Mg5Sn2 (space group C2/c), neutral Mg-on-Sn antisite, 28-atom cell / DFT-r2SCAN / mean outward shift of the defect site's first shell of neighbours: -0.037 Å / largest shift of a host atom: 0.107 Å
MgY3Cu8 (space group Cm), Au substituting for Cu (site 3 of 4), 1 in 24 / HISS / density of states within about 0.4 eV of the Fermi level: 0.450 states/eV per atom
Ga$_5$PAs$_3$Sb (space group R3m, no. 160), (11-20)-oriented surface, 6.1 Å film / DFT-HSE06 (remark: doubtful: it includes the strain energy of another functional's geometry) / surface energy: 0.7 J/m²
HfZrBiSb, thin film exposing the (11-20) face, about 10 Å thick, with As for the outermost Bi / DFT-PBEsol / work function: 4.0 eV
Sc$_2$RuNi (space group P4/mmm, no. 123) / PET-OMat-S (machine-learned potential) (remark: without LO-TO splitting) / highest zone-center phonon: 300 cm⁻¹
Sc3Co2Pd (space group P4/mmm), Al substituting for Co, 1 in 8 / DFT-HSE06 (remark: doubtful) / net spin moment of the cell: 3.42 μB
BaPt$_4$Al$_4$, thin film exposing the (101) face, about 8 Å thick (on the ordered crystal's own axes), with Ga for the outermost Al / DFT (LDA) / density of states within about 0.2 eV of the Fermi level: 0.414 states/eV per atom
CaIr$_2$Ge$_2$ (space group I4/mmm, no. 139), neutral vacancy on the Ge sublattice (VGe), 25-atom cell / DFT-HSE06 / density of states within about 0.4 eV of the Fermi level: 0.331 states/eV per atom
SrNi$_2$Ga$_2$ (space group Fddd, no. 70), (010)-oriented surface, 7.8 Å film / DFT-HSE06 (remark: doubtful: it includes the strain energy of another functional's geometry) / surface energy: 1.0 J/m²
Ta$_4$Mo$_5$ (space group I4/mmm, no. 139), Zr at the Ta position (ZrTa), 1 in 12 / DFT (LDA) / density of states within about 0.4 eV of the Fermi level: 0.701 states/eV per atom
YScCSe (space group R3m, no. 160), (11-20)-oriented surface, 8.9 Å film / DFT (LDA) / ionization energy: 4.1 eV
LiLa$_2$FeO$_6$ (space group R-3, no. 148), Pt at the Fe position (PtFe), 1 in 4 / r2SCAN+rVV10 (remark: not the ground state) / net spin moment of the cell: 10 μB / largest spin moment on one atom: 2.441 μB
Zr$_2$RuPd (space group P4/mmm, no. 123), neutral vacancy on the Ru sublattice (VRu), 32-atom cell, from the pure elements / DFT-r2SCAN / formation energy: 1.8 eV
In$_3$Al$_3$N$_4$P$_2$ (space group P1, no. 1), neutral vacancy on the N sublattice (VN) (next to 1 Al), 24-atom cell / DFT-r2SCAN / largest shift of a host atom: 0.144 Å
In3Ga2As2Sb3 (space group C2) / SCAN+rVV10 / calculated gap between filled and empty levels: 0.000 eV
YMn2B2 (space group I4/mmm, No. 139), gallium replacing boron (Ga_B), 1 in 10 / DFT-HSE06 (remark: doubtful: the cell isn't fully relaxed) / substitution energy: -0.3 eV
HfPdSi (space group P-62m, no. 189) / PET-OMat-S (machine-learned potential) / formation energy: -0.9 eV per atom
Ba$_2$SrGe$_6$ (space group Immm, no. 71), (100)-oriented surface, 9.3 Å film / PET-OMat-S (machine-learned potential) / surface energy: 0.5 J/m²
PdAg$_2$ (space group Pnma, no. 62), (001)-oriented surface, 9.1 Å film / DFT-PBEsol / calculated band gap: 0.0 eV
RbNbCl$_6$ (space group R-3m, no. 166), (11-20)-oriented surface, 14.4 Å film / DFT-PBEsol / electron affinity: 5.3 eV
layered perovskite Sr2RuO4 (space group I4/mmm) / DFT-PBEsol / density of states within about 0.2 eV of the Fermi level: 0.487 states/eV per atom
CsRbTlSb (space group Imm2, no. 44), (010)-oriented surface, 9.3 Å film / DFT-HSE06 / calculated smallest direct gap: 0.572 eV
Sc$_8$CS$_4$ (space group R-3m, no. 166), Zr at the Sc position (ZrSc) (4-fold site), 3.12% Zr / DFT-r2SCAN / density of states within about 0.4 eV of the Fermi level: 0.546 states/eV per atom
VSn$_2$TaTe$_8$ (space group P2/m, no. 10) / rev-vdW-DF2 / magnetic moment: 0.1 μB per atom